elementary step CH$_{3}$C(CH)O* + * → CH$_{3}$CO* + CH* on Ir(211)
functional: harmonic transition-state theory on optB88-vdW//rev-vdW-DF2
remark: the same calculation in rev-vdW-DF2 missed its lab check on barriers
log10(k$_{f}$/s⁻¹) at 200 °C: 1.6
log10(k$_{f}$/s⁻¹) at 300 °C: 3.5
log10(k$_{f}$/s⁻¹) at 400 °C: 4.9
300 °C reverse rate constant per site at unit coverages, log10(k/s⁻¹): -1.2

the reaction NH3* + Cl* → NH2* + HCl* on Ru/Si-terminated CsCl-type RuSi(110)
functional: harmonic transition-state theory on rev-vdW-DF2
remark: this method missed its lab check on barriers
log10 of the site-normalized forward rate constant in s⁻¹ at unit coverages, 200 °C: -1.0
log10 of the site-normalized forward rate constant in s⁻¹ at unit coverages, 300 °C: 1.2
log10 of the site-normalized forward rate constant in s⁻¹ at unit coverages, 400 °C: 2.8
300 °C reverse rate constant per site at unit coverages, log10(k/s⁻¹): 11.0

SiBr$_{2}$CH$_{3}$_ad → SiBrCH$_{3}$_ad + Br_ad on TiSi$_{2}$(021) (C49 phase, Si termination, axes b > c > a)
functional: harmonic transition-state theory on RPBE//rev-vdW-DF2
remark: no saddle, as the path falls straight to the products
log10(k$_{f}$/s⁻¹) at 200 °C: 9.6
log10(k$_{f}$/s⁻¹) at 300 °C: 10.2
log10(k$_{f}$/s⁻¹) at 400 °C: 10.6
300 °C reverse rate constant per site at unit coverages, log10(k/s⁻¹): 5.4

reaction Ru(C2H5)Cp(CO)2* → Ru(cyclo[CCHCHCHCH])(C2H5)(CO)2* + H* on Ru(0001) precovered with 1.9 (Cp) per nm², surface cell area 1.59 nm²
functional: harmonic transition-state theory on optB88-vdW//rev-vdW-DF2
remark: the same calculation in rev-vdW-DF2 missed its lab check on clean surfaces' barriers; may be too fast, as any rise to the separated fragments isn't counted
log10(k$_{f}$/s⁻¹) at 200 °C: 9.8
log10(k$_{f}$/s⁻¹) at 300 °C: 10.3
log10(k$_{f}$/s⁻¹) at 400 °C: 10.7
log10 of the reactive uptake coefficient at 300 °C, excluding site blocking by the layer: 0.0

elementary step Mo(CH$_{2}$CHCH$_{2}$)(CO)$_{2}$* + * → Mo(CH$_{2}$CHCH$_{2}$)(CO)* + CO* on Mo(321)
functional: harmonic transition-state theory on optB88-vdW//rev-vdW-DF2
remark: the same calculation in rev-vdW-DF2 missed its lab check on barriers; the saddle has no imaginary mode on a rigid slab
log10(k$_{f}$/s⁻¹) at 200 °C: 6.8
log10(k$_{f}$/s⁻¹) at 300 °C: 7.8
log10(k$_{f}$/s⁻¹) at 400 °C: 8.5
300 °C reverse rate constant per site at unit coverages, log10(k/s⁻¹): 6.8

*CH$_{2}$N → *CH$_{2}$ + *N on the Al/Ir-terminated IrAl(110) facet
functional: harmonic transition-state theory on rev-vdW-DF2
remark: this method missed its lab check on barriers
log10(k$_{f}$/s⁻¹) at 200 °C: -8.1
log10(k$_{f}$/s⁻¹) at 300 °C: -4.3
log10(k$_{f}$/s⁻¹) at 400 °C: -1.7
300 °C reverse rate constant per site at unit coverages, log10(k/s⁻¹): 2.0

reaction Ti(CH3CH(CH3)O)* + H* → Ti* + CH3CH(CH3)OH* on Al-terminated Al3Ti(110)
functional: harmonic transition-state theory on optB88-vdW//rev-vdW-DF2
remark: the same calculation in rev-vdW-DF2 missed its lab check on barriers; only an estimate, as no saddle converged
log10 of the site-normalized forward rate constant in s⁻¹ at unit coverages, 200 °C: -10.2
log10 of the site-normalized forward rate constant in s⁻¹ at unit coverages, 300 °C: -6.2
log10 of the site-normalized forward rate constant in s⁻¹ at unit coverages, 400 °C: -3.3
300 °C reverse rate constant per site at unit coverages, log10(k/s⁻¹): 8.2

reaction Mo(NH3)(Cp)* → Mo(NH2)(Cp)* + H* on Mo/N-terminated β-Mo2N(001)
functional: harmonic transition-state theory on r2SCAN+rVV10//rev-vdW-DF2
remark: the same calculation in rev-vdW-DF2 missed its lab check on barriers
log10(k$_{f}$/s⁻¹) at 200 °C: 12.3
log10(k$_{f}$/s⁻¹) at 300 °C: 12.3
log10(k$_{f}$/s⁻¹) at 400 °C: 12.4
300 °C reverse rate constant per site at unit coverages, log10(k/s⁻¹): -1.3

elementary step CH$_{3}$NH$_{2}$* → CH$_{3}$* + NH$_{2}$* on θ-CuAl$_{2}$(001) with Al termination
functional: harmonic transition-state theory on RPBE//rev-vdW-DF2
log10(k$_{f}$/s⁻¹) at 200 °C: -6.7
log10(k$_{f}$/s⁻¹) at 300 °C: -3.2
log10(k$_{f}$/s⁻¹) at 400 °C: -0.7
300 °C reverse rate constant per site at unit coverages, log10(k/s⁻¹): -13.0
log10 of the reactive uptake coefficient per gas-surface collision at T = 300 °C: -14.9

CH$_{3}$CHCH$_{2}$(ads) → CH$_{3}$CCH$_{2}$(ads) + H(ads) on the Co(0001) surface
functional: harmonic transition-state theory on optB88-vdW//rev-vdW-DF2
remark: the same calculation in rev-vdW-DF2 missed its lab check on barriers
log10(k$_{f}$/s⁻¹) at 200 °C: 8.0
log10(k$_{f}$/s⁻¹) at 300 °C: 8.9
log10(k$_{f}$/s⁻¹) at 400 °C: 9.5
300 °C reverse rate constant per site at unit coverages, log10(k/s⁻¹): 9.1
log10 of the reactive uptake coefficient per gas-surface collision at T = 300 °C: -0.1

surface reaction CH$_{3}$NC(CH$_{3}$)NCH$_{2}$* → CH$_{2}$NC(CH$_{3}$)NCH$_{2}$* + H* on the Ni-terminated δ-Ni$_{2}$Si(100) surface (axes b < a < c)
functional: harmonic transition-state theory on RPBE//rev-vdW-DF2
log10(k$_{f}$/s⁻¹) at 200 °C: -1.4
log10(k$_{f}$/s⁻¹) at 300 °C: 0.9
log10(k$_{f}$/s⁻¹) at 400 °C: 2.6
300 °C reverse rate constant per site at unit coverages, log10(k/s⁻¹): 8.5
log10 of the reactive uptake coefficient per gas-surface collision at T = 300 °C: -5.6

reaction Rh(hfac)(CO)2* → Rh(hfac)(CO)* + CO* on Rh(111), hfac: hexafluoroacetylacetonate
functional: harmonic transition-state theory on r2SCAN+rVV10//rev-vdW-DF2
remark: the same calculation in rev-vdW-DF2 missed its lab check on barriers; the slab's lower magnetic state isn't used
log10(k$_{f}$/s⁻¹) at 200 °C: 8.9
log10(k$_{f}$/s⁻¹) at 300 °C: 9.7
log10(k$_{f}$/s⁻¹) at 400 °C: 10.3
300 °C reverse rate constant per site at unit coverages, log10(k/s⁻¹): 11.0
log10 of the reactive uptake coefficient per gas-surface collision at T = 300 °C: 0.0

SiH$_{2}$Cl$_{2}$* → SiH$_{2}$Cl* + Cl* on the Si-terminated CoSi$_{2}$(111) surface
functional: harmonic transition-state theory on RPBE//rev-vdW-DF2
remark: the reactant is unbound in this method, so this means little
log10(k$_{f}$/s⁻¹) at 200 °C: 1.5
log10(k$_{f}$/s⁻¹) at 300 °C: 3.3
log10(k$_{f}$/s⁻¹) at 400 °C: 4.6

the reaction CH2NH* → CHNH* + H* on Mo/Si-terminated tetragonal MoSi2(110)
functional: harmonic transition-state theory on RPBE//rev-vdW-DF2
log10(k$_{f}$/s⁻¹) at 200 °C: 7.4
log10(k$_{f}$/s⁻¹) at 300 °C: 8.5
log10(k$_{f}$/s⁻¹) at 400 °C: 9.2
300 °C reverse rate constant per site at unit coverages, log10(k/s⁻¹): 6.9
log10 of the reactive uptake coefficient per gas-surface collision at T = 300 °C: -0.1

the reaction SiCl2CH3* → SiClCH3* + Cl* on Si-terminated tetragonal WSi2(112)
functional: harmonic transition-state theory on RPBE//rev-vdW-DF2
remark: no saddle, as the path falls straight to the products
log10(k$_{f}$/s⁻¹) at 200 °C: 5.8
log10(k$_{f}$/s⁻¹) at 300 °C: 6.9
log10(k$_{f}$/s⁻¹) at 400 °C: 7.7
300 °C reverse rate constant per site at unit coverages, log10(k/s⁻¹): 5.6

BHN(C(CH$_{3}$)(NCH$_{3}$))(CH$_{3}$)* → Me-amd* + BH* on the Ni(111) surface, Me-amd: N,N'-dimethylacetamidinate
functional: harmonic transition-state theory on optB88-vdW//rev-vdW-DF2
remark: the same calculation in rev-vdW-DF2 missed its lab check on barriers
log10(k$_{f}$/s⁻¹) at 200 °C: 4.5
log10(k$_{f}$/s⁻¹) at 300 °C: 6.0
log10(k$_{f}$/s⁻¹) at 400 °C: 7.1
300 °C reverse rate constant per site at unit coverages, log10(k/s⁻¹): 9.6

the reaction Al(N(CH3)2)Cl* → AlCl* + N(CH3)2* on Al-terminated RuAl(100)
functional: harmonic transition-state theory on rev-vdW-DF2
remark: this method missed its lab check on barriers
log10(k$_{f}$/s⁻¹) at 200 °C: 2.3
log10(k$_{f}$/s⁻¹) at 300 °C: 4.2
log10(k$_{f}$/s⁻¹) at 400 °C: 5.6
300 °C reverse rate constant per site at unit coverages, log10(k/s⁻¹): 9.9

the reaction Al(Me-amd)Cl2* → Al(Me-amd)Cl* + Cl* on Al/Ni-terminated NiAl(110), Me-amd: N,N'-dimethylacetamidinate
functional: harmonic transition-state theory on r2SCAN+rVV10//rev-vdW-DF2
remark: the same calculation in rev-vdW-DF2 missed its lab check on barriers; the saddle has no imaginary mode on a rigid slab; close to its periodic image, so may depend on the cell's size; DFT didn't follow the whole path
log10(k$_{f}$/s⁻¹) at 200 °C: 11.6
log10(k$_{f}$/s⁻¹) at 300 °C: 11.9
log10(k$_{f}$/s⁻¹) at 400 °C: 12.2
300 °C reverse rate constant per site at unit coverages, log10(k/s⁻¹): 12.2
log10 of the reactive uptake coefficient per gas-surface collision at T = 300 °C: 0.0